{"compound": "Cs2LiCrI6", "space_group": "P-3m1", "method": "r²SCAN+rVV10", "E_f [eV atom⁻¹]": -1.28}
{"compound": "ZnSi(OH)6", "space_group": "R3", "method": "DFT (r2SCAN)", "E_f [eV atom⁻¹]": -1.50}